{"compound": "(101)-oriented alpha-cristobalite SiO2 with a silanol number of 4.9 OH/nm2 (all single silanols)", "system": "reaction O-BH2* + H2O → O-BH(OH)* + H2 (co-reactant's ligand exchange; following O-H* + BH3 → O-BH2* + H2; the grafted B is bonded to one O of the surface), in-plane supercell area of 1.63 nm²", "method": "HSE06-D3(BJ)//r²SCAN+rVV10 with a ωB97M-V cluster correction", "remark": "r2SCAN+rVV10 missed its lab check on barriers", "intrinsic activation energy (adsorbed state to transition state) [eV]": 1.02, "transition-state energy relative to the separated reactants [eV]": 0.14, "reverse activation energy relative to the adsorbed products [eV]": 1.54}
{"compound": "Si(100)-(2×1), with one F on each dimer atom", "system": "etch step (*Si)2SiF2 + Br2(g) → (*Si)SiBrF2 + *SiBr (Br2 breaking the Si-Si back bond; once the site has reacted with 1 F2), 1.18 nm² cell", "method": "HSE06-D3(BJ)//r²SCAN+rVV10 with a ωB97M-V cluster correction", "remark": "r2SCAN+rVV10 missed its lab check on barriers; a lower path may exist", "barrier height ΔE‡ above the adsorbed pre-reaction complex [eV]": 1.30, "transition-state energy relative to the separated reactants [eV]": 1.04, "activation energy of the reverse reaction [eV]": 2.62, "overall activation barrier ΔE‡ (largest uphill difference between any state and a subsequent one) [eV]": 1.30}
{"compound": "β-Si3N4(0001) with respective NH2 and NH surface densities of 6.0 and 6.0 nm⁻²", "system": "reaction N-H* + SnMe4 → N-SnMe3* + CH4 (first ligand exchange), in-plane supercell area of 1.50 nm²", "method": "HSE06-D3(BJ)//r²SCAN+rVV10", "remark": "r2SCAN+rVV10 missed its lab check on barriers", "intrinsic activation energy (adsorbed state to transition state) [eV]": 1.90, "transition-state energy relative to the separated reactants [eV]": 1.34, "reverse activation energy relative to the adsorbed products [eV]": 2.27, "effective barrier with desorption included (largest climb from any state to a later one along the reaction path) [eV]": 1.90}
{"compound": "Ge(110), with one H on each top Ge atom", "system": "etch step (*Ge)(*GeH)2GeF + HF(g) + NH3(g) → (*GeH)2GeF2 + *GeH + NH3(g) (HF breaking the Ge-Ge back bond, with NH3 as the proton's relay), 1.36 nm² cell", "method": "HSE06-D3(BJ)//r²SCAN+rVV10 with a ωB97M-V cluster correction", "remark": "r2SCAN+rVV10 missed its lab check on barriers; a higher saddle may lie on the way; a lower path may exist; the saddle covers only a later part of the step", "barrier height ΔE‡ above the adsorbed pre-reaction complex [eV]": 1.76, "transition-state energy relative to the separated reactants [eV]": 0.82}
{"compound": "amorphous Al2O3 with 7.2 F per nm²", "system": "ligand transfer F* + AlCl3 → Cl* + AlFCl2, which hands Cl to a top Al atom (originally bonded to 2 O and 2 F), 1.11 nm² cell", "method": "HSE06-D3(BJ)//r²SCAN+rVV10", "remark": "r2SCAN+rVV10 missed its lab check on barriers; one patch of a glass that a learned potential made; the barrier may be largely the molecule's release from another site; the surface is metastable, as it has a lower form", "barrier height measured from the adsorbed state [eV]": 0.98, "transition-state energy relative to the separated reactants [eV]": -1.09, "reverse activation energy from the adsorbed products [eV]": 0.72, "overall activation energy with desorption included, taken as the largest climb from any state to a later one [eV]": 2.03}